We ran r²SCAN+rVV10 on La4 Rh1 Te3 [P2/c] and found that its volume is 32.7 Å³ per atom.